When ordered CdSe₀.₅S₀.₅ (P3m1) (calculated at 300 K) is calculated with r2SCAN+rVV10, the cubic forces at classical thermal displacements percent of harmonic is 24, the four phonon percent of heat carrying phonons scattering is 41 and the tunnelling percent of conductivity is 1.
When Cr₂AgYO₈ (I4̄) (calculated at 600 K) is calculated with r²SCAN, the cubic forces at classical thermal displacements percent of harmonic is 20, the four phonon percent of heat carrying phonons scattering is 20 and the tunnelling percent of conductivity is 39.
When SbOF₃ (P2₁2₁2₁) (calculated at 300 K) is calculated with r²SCAN, the cubic forces at classical thermal displacements percent of harmonic is 16, the four phonon percent of heat carrying phonons scattering is 18 and the tunnelling percent of conductivity is 17.
When Pt3In2 (P63/mmc) (at 300 K) is calculated with r²SCAN, the cubic forces at classical thermal displacements percent of harmonic is 19, the four phonon percent of heat carrying phonons scattering is 6 and the tunnelling percent of conductivity is 7.
When V₂CuBaO₇ (Pnma) (calculated at 600 K) is calculated with r²SCAN, the cubic forces at classical thermal displacements percent of harmonic is 22, the four phonon percent of heat carrying phonons scattering is 22 and the tunnelling percent of conductivity is 39.
When ZrSi₂O₆ (C2/c) (calculated at 300 K) is calculated with r²SCAN, the cubic forces at classical thermal displacements percent of harmonic is 12, the four phonon percent of heat carrying phonons scattering is 13 and the tunnelling percent of conductivity is 4.
We ran r2SCAN+U on NiAgF₃ (Pnma) (calculated at 300 K) and found that its cubic forces at classical thermal displacements percent of harmonic is 23, its four phonon percent of heat carrying phonons scattering is 22 and its tunnelling percent of conductivity is 33.
When Mn(CO3)2 (P21/c) (at 300 K) is calculated with r2SCAN+U, the cubic forces at classical thermal displacements percent of harmonic is 13, the four phonon percent of heat carrying phonons scattering is 21 and the tunnelling percent of conductivity is 3.
When melilite-type Be₂La₂GeO₇ (calculated at 600 K) is calculated with r²SCAN, the cubic forces at classical thermal displacements percent of harmonic is 22, the four phonon percent of heat carrying phonons scattering is 8 and the tunnelling percent of conductivity is 18.
When Ho2O2S (P-3m1) (at 300 K) is calculated with r²SCAN, the cubic forces at classical thermal displacements percent of harmonic is 14, the four phonon percent of heat carrying phonons scattering is 4 and the tunnelling percent of conductivity is 1.
When Ti₄SiN₃ (P6₃/mmc) (calculated at 600 K) is calculated with r²SCAN, the cubic forces at classical thermal displacements percent of harmonic is 19, the four phonon percent of heat carrying phonons scattering is 7 and the tunnelling percent of conductivity is 6.
We ran r²SCAN on Al3CrS6 (R3) (at 600 K) and found that its cubic forces at classical thermal displacements percent of harmonic is 22, its four phonon percent of heat carrying phonons scattering is 7 and its tunnelling percent of conductivity is 16.
We ran r2SCAN+U on MgCoTeO6 (P-31c) (at 600 K) and found that its cubic forces at classical thermal displacements percent of harmonic is 19, its four phonon percent of heat carrying phonons scattering is 5 and its tunnelling percent of conductivity is 12.
When TlSc₃B₄O₁₂ (R32) (calculated at 600 K) is calculated with r²SCAN, the cubic forces at classical thermal displacements percent of harmonic is 19, the four phonon percent of heat carrying phonons scattering is 17 and the tunnelling percent of conductivity is 43.
When TiSrO₃ (P2₁/m) (calculated at 300 K) is calculated with r²SCAN, the cubic forces at classical thermal displacements percent of harmonic is 15, the four phonon percent of heat carrying phonons scattering is 15 and the tunnelling percent of conductivity is 5.
We ran r2SCAN+rVV10 on GeP₂ (Pbam) (calculated at 600 K) and found that its cubic forces at classical thermal displacements percent of harmonic is 19, its four phonon percent of heat carrying phonons scattering is 13 and its tunnelling percent of conductivity is 1.